DFT results

monoclinic Bi4Sb4S6Te3Se3 (Pm, no. 6) by PBE+D3(BJ) => mixing enthalpy with respect to Cm Bi2Sb2S3Se3 and Cm Bi2Sb2S3Te3 11.08 meV per atom